Calculated properties

formula  symmetry  case  functional  remark  result
protolytic equilibrium [WO$_2$Cl(OH)(H$_2$O)$_2$] ⇌ [WO$_2$Cl(OH)$_2$(H$_2$O)]⁻ + H⁺ in aqueous medium  -  -  PBE0-D3(BJ)/SMD//B3LYP-D4 with 12 explicit outer waters  the same calculation in ωB97M-V/SMD missed its lab check; the method's mean absolute error on like measurements is 2.2 log units  pKa at 25 °C 0.8
Nd-doped monoclinic HfO$_2$ (P21/c) with Nd on 6.25% of cation sites and charge-compensating vacancies on 1.56% of O sites  -  stress-free, one quasi-random Hf30Nd2O63 cell  DFT-HSE06  not checked against measurements; 4f levels left out  theoretical band gap (counting any defect levels) 5.10 eV
hydroxylated monoclinic ZrO$_2$ (-111) surface with a bridging OH density of 4.5 nm⁻²  -  reaction O-H* + MoO2Cl2 → O-MoO2Cl* + HCl at a full inhibitor layer of ethanol (bound by EtOH + OH* → C2H5O* + H2O; 4.5 per nm²), less one molecule per cell,, 1.33 nm² cell  HSE06-D3(BJ)//r2SCAN+rVV10  not checked against measurements; the separated products may be too high  reaction energy (from the separated reactants to the separated products) -1.39 eV
dissociative electron attachment to gas-phase SbF$_5$ yielding F⁻ and SbF$_4$  -  -  r2SCAN-D4//ωB97X-D3(BJ)  not checked against measurements  thermochemical threshold energy at 0 K 0.86 eV
amorphous HfO$_2$ with 6.7×10¹⁴ OH/cm²  -  reaction O-H* + SiMe2(NMe2)2 → O-SiMe2(NMe2)* + HNMe2 (SiMe2(NMe2)2 = bis(dimethylamino)dimethylsilane), 1.19 nm² cell, gas at 10 Pa  transition-state theory on rev-vdW-DF2//r2SCAN+rVV10  this method missed its lab check on sticking probabilities; one patch of a glass that a learned potential made; other bonds change too  log10 of the net rate per site in s⁻¹, ignoring competing reactions (150 °C) -1.2; log10 of the net rate per site in s⁻¹, ignoring competing reactions (250 °C) -1.9; log10 of the net rate per site in s⁻¹, ignoring competing reactions (350 °C) -2.3; log10 of the net rate per site in s⁻¹, ignoring competing reactions (450 °C) -2.7
gas-phase dissociative electron attachment e⁻ + SiH2Me → SiHMe + H⁻  -  -  r2SCAN-D4//ωB97X-D3(BJ)  not checked against measurements  thermochemical threshold energy at 0 K 2.45 eV
homonuclear pair of neutral potassium atoms in isolation  -  lowest electronic state found, the interaction energy over the bare nuclei's repulsion  scalar-relativistic r2SCAN  not checked against measurements  screening function (3 Å apart) 4.47e-05; screening function (3.25 Å apart) -8.72e-05
gaseous [Ta(OMe)5]2  -  -  PBE0-D3(BJ)  -  shortest Ta-O distance (centre to ligand) 1.888 Å; longest Ta-O distance (centre to ligand) 2.146 Å; intrinsic atomic orbital charge on the central Ta 1.83 e; Bader charge on the central Ta 3.06 e; distance between the two central atoms 3.475 Å
the aqueous oxidation of the Si-Sn bond of Si(OH)3-SnH3 (a cluster model of SiGeSn) by peracetic acid  -  3 further explicit waters, etchant at 1 mol/L, multistep oxidation  B3LYP-D4/C-PCM  this method missed its lab check  Gibbs energy rise at 25 °C (between the two points that set ωB97M-V's barrier) 76.3 kJ/mol
wurtzite GaN  -  As–vacancy defect pair ($\mathrm{As_{N}}$–$\mathrm{V_{N}}$), charge 0, spin 1/2, about Cs symmetry, nucleus: Ga with 4 N at 1.94 to 1.96 Å, 5.56 Å from the atom with the most spin, mean of 2 alike  PBEsol on HSE06 geometries  -  quadrupole coupling eQVzz/h of ⁶⁹Ga 5.91 MHz; net spin on the atom (in its Voronoi cell) 0.005 electrons
the gas-phase dissociative ionization e⁻ + AlMe2(NHtBu) → AlMe(NHtBu) + CH3⁺ + 2 e⁻  -  -  ωB97M-V//ωB97X-D3(BJ)  not checked against measurements  thermochemical threshold energy at 0 K 13.41 eV
aqueous oxidation of the Ge-Ge bond of GeH2(GeH3)-GeH3 (a cluster model of germanium) by H2O2 with F⁻  -  3 further explicit waters, etchant at 1 mol/L, its parts already together, one-step oxidation  B3LYP-D4/C-PCM  this method missed its lab check; ωB97M-V's barriers for Ge and SiGe are far above those from measured etch rates  Gibbs energy rise at 25 °C (between the two points that set ωB97M-V's barrier) 143.1 kJ/mol
2H-MoSe$_2$  #194  Mo-site Re ($\mathrm{Re_{Mo}}$)  DFT-HSE06  a charge may not be stable  lowest stable charge -1 e
Si$_{28}$B$_{24}$N$_{54}$C$_8$H$_{10}$ model of amorphous SiBCN with 8 at.% hydrogen  -  reaction Si-C + H2 → Si-H + H-C of one molecule with one Si-C bond, at the bond with the lowest transition state found  PBE0-D3(BJ) on r2SCAN+rVV10 geometries  barely checked against measurements; the glass is a bond-switching model; this glass's gap and easiest reactions may be those of defects; probably about 0.2 eV too low, to judge by coupled cluster on molecules; the attacked bond doesn't fully break  activation barrier (from the molecule's lowest state beside the bond) 0.95 eV
gas-phase dissociation Zr(iPr)(OMe)3 → Zr(iPr)(OMe)2 + OCH3  -  -  PBE0-D3(BJ)//ωB97X-D3(BJ)  not checked against measurements  bond dissociation energy at 0 K 4.86 eV
gas-phase reaction Al(C2H5)2(MeCp) → Al(C2H5)(MeCp) + C2H5  -  -  r2SCAN-D4//PBE0-D3(BJ)  not checked against measurements  reaction enthalpy at 298 K 267.9 kJ/mol